Calculated properties

Formula, Symmetry, System, Theory, Remark, Result
B-doped Σ5 (001) twist grain boundary in bcc W, -, areal solute density 1/1.00 nm⁻², DFT (PBEsol), only its sign in r2SCAN was checked against measurements, Rice-Wang change in the work of separation per solute atom (negative if embrittling) (solute at its most stable site on either fracture surface) 0.43 eV
"Ge(001)-(2×1):H surface, apart from the reacting sites", -, "reaction SiF4(g) → SiF3* + F* (dissociative adsorption) at the two atoms of one dimer (bare Ge and bare Ge), slab model with a 2.56 nm² lateral cell", HSE06-D3(BJ)//r2SCAN+rVV10 with a ωB97M-V cluster correction, not checked against measurements, adsorption energy before reaction (negative if bound) -0.30 eV; reaction energy (from the separated reactants to the product) -0.71 eV
an O vacancy in a stack of monoclinic HfO2(010) between Mo(110) electrodes, -, "9.1 Å from the electrode's outer plane at interface 2, in the monoclinic HfO2, at a site bonded to 4 Hf, 9.4×10¹³ per cm²", HSE06 hybrid DFT, one site in one model, "charge state at the electrode's Fermi level 0.00 e; number of Bader electrons that the electrode gains from the defect -0.01; shortest distance across the vacancy, Hf-Hf 3.37 Å"
formation of HI* and Zn* from ZnI* and H* on Cu(111), -, -, RPBE//rev-vdW-DF2, this method puts whole depositions too far uphill; an adsorbate has partly split, reaction energy (each species adsorbed separately) 1.39 eV
alpha-gallium nitride, -, "Be interstitial next to a B-on-Ga substitution, charge +2, Cs symmetry, local vibrational mode: the 2nd highest of 13, mainly a stretch of N-Be", r2SCAN meta-GGA, -, share of the mode's kinetic energy (on an N 1.64 Å from the defect's Be) 0.44; share of the mode's kinetic energy (on the defect's Be) 0.41; share of the mode's kinetic energy (on the defect's B) 0.04; angle of the motion from the c axis (for the defect's Be) 62 degrees
"AlN in the flat-layer P6_3/mmc-type hexagonal structure (planarity imposed), 8.33% of cation sites occupied by Y", -, "film constrained in plane to the (0001) net of the wurtzite phase, equibiaxial strain -3%, alloy modeled by one Al₄₄Y₄N₄₈ SQS", r2SCAN+rVV10, -, volume per cation site 22.79 Å³; c/a ratio 1.817; mean in-plane stress (positive if tensile) -20.6 GPa
HfSiO₄ (hafnium silicate), #141, "O-site vacancy next to an Al-on-Si substitution, charge 0, spin 1/2, about Cs symmetry, nucleus: Hf with 7 O at 2.05 to 2.24 Å, 3.64 Å from the atom with the most spin", HSE06 hybrid DFT, -, net spin on the atom (in its Voronoi cell) 0.165 electrons; net s spin on the atom (in its PAW sphere) 0.002 electrons; net p spin on the atom (in its PAW sphere) 0.006 electrons; net d spin on the atom (in its PAW sphere) 0.063 electrons
rutile (titanium dioxide), -, "Hg-on-Ti substitution, charge -1, spin 1/2, about Ci symmetry, nucleus: Ti with 6 O at 1.91 to 1.99 Å, 3.56 Å from the atom with the most spin, mean of 2 alike", r2SCAN on HSE06 geometries, this charge is never the stable one; in a test radical the isotropic part was over 25% off the all-electron value, isotropic ⁴⁷Ti hyperfine coupling a 0.18 MHz; axial ⁴⁷Ti hyperfine coupling b (A∥ = a + 2b) -0.32 MHz
"Te-doped InAlP₂ (P4̅m2), 6.25% Te_P, 1.4×10²¹ cm⁻³", -, "ordered alloy, periodic dopants in charge state q = 0, undoped lattice parameters from r2SCAN, w/o SOC", LAK on r2SCAN geometries, not checked against measurements, Fermi level above the conduction band edge (undoped host with as many electrons in rigid bands) 0.358 eV; density of states at the Fermi level (undoped host with as many electrons in rigid bands) 7.4e+21 per eV per cm³
ZrN, Fm-3m, "in biaxial tension in (100), equal strains in the plane, free along its normal", r2SCAN meta-GGA, -, volume change (at 0.8% biaxial strain) 1.2 %; volume change (at 2% biaxial strain) 3.1 %; volume change (at 4% biaxial strain) 6.4 %; volume change (at 6% biaxial strain) 9.8 %; volume change (at 8% biaxial strain) 13.2 %
interstitial Rh in amorphous Ge₂As₃Se₅, -, "most stable site in each amorphous cell, cell-averaged", r2SCAN+rVV10 on r2SCAN geometries, not checked against measurements; a learned potential made the glass; the guest binds to a flaw of the glass in some cells, transition level above valence band (+1/-1) 0.63 eV
interstitial H in amorphous Sn-Zn oxide (Sn:Zn = 1:2), -, 154-atom sample no. 6, DD-PBE0, "a learned potential made the glass; the activation energy is too high, to judge by measurements on In-Ga-Zn oxides", long-range migration barrier from the deepest site (charge +1) 1.34 eV
perovskite-phase SrZrO₃ with Mg occupying 1 of the Zr sites and La occupying 2 of the Sr sites in 8 formula units, -, "most stable configuration found, fully relaxed, P1 symmetry, pseudocubic a ≤ b ≤ c", PBEsol on r2SCAN+rVV10 geometries, this method missed its lab check, optical permittivity along a 4.63; optical permittivity along b 4.68; optical permittivity along c 4.69
cubic ZnS (F-43m) with Cl on 3.12% of the S sites (8.0×10²⁰ cm⁻³), -, "periodic array of neutral dopants, at the undoped r2SCAN lattice, no spin-orbit coupling", LAK on r2SCAN geometries, the same calculation in HSE06 missed its lab check, rise of the absorption edge (undoped host with as many electrons in rigid bands) 1.041 eV; optical effective mass (undoped host with as many electrons in rigid bands) 0.462 m_e; unscreened plasma energy (undoped host with as many electrons in rigid bands) 1.54 eV
magnesium aluminate spinel, -, Na-on-Al substitution, HSE06 hybrid DFT, a further charge may be stable, highest stable charge 1 e; lowest stable charge -2 e
AlF surface species on a NiAl(100) slab with aluminum termination, -, -, optB88-vdW//rev-vdW-DF2, the same calculation in rev-vdW-DF2 missed its lab check on binding energies, harmonic free energy of adsorption at 10 Pa (200 °C) -1.25 eV; harmonic free energy of adsorption at 10 Pa (300 °C) -1.02 eV; harmonic free energy of adsorption at 10 Pa (400 °C) -0.79 eV
an In vacancy near the interface of HfO2 on In-terminated InAs(001), -, "6.7 Å into the InAs from interface 2, the lower cation-terminated (001) face of InAs against HfO2, at a site bonded to 4 As", TASK, one site in one model; the defect moves or rebonds away from this site; the same calculation in HSE06 missed its lab check, transition level above valence band of InAs (+1/-3) 0.47 eV
amorphous In-Ga-Zn oxide (In:Ga:Zn = 2:3:1), -, "O atom (bonded to 2 In and 2 Ga; 2.79 Å from the defect) at interstitial H (charge +1; as a hydroxyl; nearest metals Ga at 2.5 Å, Zn at 2.6 Å, Zn at 2.8 Å, In at 2.9 Å and In at 2.9 Å)", r2SCAN meta-GGA, "such values missed their lab check; a learned potential made the glass; the sign means little, as η is near 1", quadrupole coupling C_Q of ¹⁷O 2.78 MHz; field-gradient asymmetry η 0.98
c-silicon, -, "Si vacancy next to a Te substitutional, charge 0, spin 1, about C3v symmetry, nucleus: Si with 4 Si at 2.36 to 2.37 Å, 3.97 Å from the atom with the most spin, mean of 6 alike", PBEsol on HSE06 geometries, the ground state is unsure; the isotropic part lacks core polarization, isotropic ²⁹Si hyperfine coupling a -8.83 MHz; axial ²⁹Si hyperfine coupling b (A∥ = a + 2b) -1.92 MHz
"aqueous cleavage of the Si-H bond of SiH-H on an edge of a ten-atom cage cut from silicon and capped with H, as on a (100) face (a cluster model of silicon) by HF with H3O⁺", -, "microsolvated by 3 additional H2O, c(preassociated etchant) = 1 mol/L, direct path without an adduct", PBE0-D3(BJ)/SMD//B3LYP-D4, this method missed its lab check, "Gibbs energy barrier at 25 °C (largest rise from the reactants or any minimum reached first) 97.4 kJ/mol; log10 of the Eyring rate per bond in s⁻¹ (25 °C, 1 mol/L of preassociated etchant) -4.3"
β-Si₃N₄(0001) surface with 6.0 F and 6.0 NH per nm², -, "surface Si atom (bonded to F and 2 N, and to O of the adsorbate; 1.1 Å below the adsorbate-free surface's top heavy atom) beside adsorbed atomic O, adsorbed at an areal density of 0.67/nm²", r2SCAN+rVV10, a bond of the surface opens, bond length Si-F 1.60 Å; shortest bond length Si-N 1.71 Å; longest bond length Si-N 1.73 Å; bond length Si-O (to the adsorbate) 1.64 Å
V atom occupying the Sn lattice site in an unsupported 1T-SnS₂ monolayer, -, -, dielectric-dependent range-separated hybrid r2SCAN, such values missed their lab check, transition level above valence band (+1/0) 1.43 eV; transition level below conduction band (+1/0) 2.15 eV; transition level relative to the vacuum level (+1/0) -6.59 eV; transition level above valence band (0/-1) 1.66 eV; transition level below conduction band (0/-1) 1.93 eV; transition level relative to the vacuum level (0/-1) -6.37 eV
"In-Ga-Zn oxide (amorphous, 10:1:1 metal atomic ratio)", -, "In atom (bonded to 6 O; 3.86 Å from the defect) at interstitial H (charge -1; as H on metal; nearest metals In at 1.8 Å, In at 2.8 Å, Zn at 2.9 Å, Ga at 3.2 Å and In at 3.2 Å)", r2SCAN meta-GGA, "not checked against measurements; a learned potential made the glass; usually not the lowest form at this charge; includes a lasting rearrangement of the glass; without the cell's charged background, about 0.2 eV higher per unit of positive charge; with the core hole its sign may differ", initial-state In 1s binding-energy shift (relative to its element's mean in the defect-free film) 0.22 eV; initial-state In 1s binding-energy shift (relative to the same atom without the defect) 0.24 eV
Nb solute atom at the [1-10]-axis Σ11 symmetric tilt CSL boundary on the (113) plane of fcc Rh, -, areal solute density 1/0.84 nm⁻², r2SCAN meta-GGA, not checked against measurements, free-surface segregation energy from a substitutional site in bulk Rh (negative if bound) (solute at its most stable site on either fracture surface) -0.07 eV
gaseous RuCpEt(CO), -, name: carbonyl(cyclopentadienyl)(ethyl)ruthenium, binary-encounter-Bethe (BEB) theory on G0W0 levels//ωB97X-D3(BJ), not checked against measurements, "electron-impact ionization rate coefficient (Maxwellian electrons, kT = 2 eV) 1.5e-15 m³/s; electron-impact ionization rate coefficient (Maxwellian electrons, kT = 3 eV) 9.1e-15 m³/s; electron-impact ionization rate coefficient (Maxwellian electrons, kT = 5 eV) 4.7e-14 m³/s; electron-impact ionization rate coefficient (Maxwellian electrons, kT = 10 eV) 2.1e-13 m³/s"
diffusion of subsurface N toward the Si-terminated ZrSi₂(021) surface, -, "axis convention c < a < b, Γ_N = 4.9 nm⁻² (3 atoms per cell), only the most weakly bound adatom moves, most stable site 2.58–5.16 Å deep → most stable site 0–2.58 Å deep", r2SCAN+rVV10 + harmonic transition-state theory on rescaled rev-vdW-DF2 geometries and vibrations, not checked against measurements; a lower route may have been missed, log10 of the rate constant in s⁻¹ (200 °C) 7.0; log10 of the rate constant in s⁻¹ (300 °C) 8.0; log10 of the rate constant in s⁻¹ (400 °C) 8.8
bare monoclinic HfO2(-111), -, "band of the symmetric C-H stretch of CH3 bonded to Si (the higher in wavenumber of 2 such; one mode per cell) at the reacting site after the step SiMe2(NMe2)2 → SiMe2(NMe2)* + NMe2*, 1.3 nm² cell", r2SCAN+rVV10, the product may have lower forms, mean length of the stretching bonds 1.094 Å; Cartesian force constant between the bond's two atoms (along the bond) 30.1 eV/Å²
N in place of one Ta atom 0.9 Å below the N-terminated ε-TaN(10-11) surface, -, N displaced from the lattice site after relaxation, rev-vdW-DF2, "metastable, as a structure with a displaced host atom lies over 1 eV lower", distance from N to the nearest Ta 2.06 Å
reaction HI* → H* + I* on Al-terminated θ-CuAl2(001) precovered with 6.8 I per nm², -, slab area 1.46 × 10⁻¹⁴ cm² per cell, RPBE//rev-vdW-DF2, not checked against measurements; the surface itself rearranges, reaction energy (each species adsorbed separately) 0.41 eV
TiSi₂ (titanium disilicide), #70, "vacancy-mediated Ir diffusion, replacing titanium, with a titanium-site vacancy as its partner, axes labelled in order of increasing length a, b, c", RPBE on r2SCAN geometries, the same calculation in r2SCAN missed its lab check; an upper bound, activation energy of diffusion at a fixed vacancy concentration 3.38 eV
the aqueous cleavage of the Si-H bond of SiH(SiH3)(OH)-H (a cluster model of silicon) by OH⁻, -, "3 further explicit waters, etchant at 1 mol/L, an alternative to the lowest path found, associative path", ωB97M-V/SMD//B3LYP-D4, this method missed its lab check, Gibbs energy barrier at 25 °C (largest rise from the reactants or any minimum reached first) 51.7 kJ/mol
ZrO₂/SiO₂ gate stack on Si(001), -, O atom (bonded to 1 H at 0.99 Å and 2 Si at 1.79 to 1.80 Å; bonded to the added H; at the Si/SiO2 interface at the channel's upper face) at interstitial H (charge +1; 1.0 Å into the amorphous SiO2 from the Si/SiO2 interface at the channel's upper face) in a stack, r2SCAN ΔSCF on HSE06 geometries, atoms' shifts narrowly missed their lab check; one small model of the interface, core-level O 1s binding-energy shift (relative to the same atom without the defect) 2.78 eV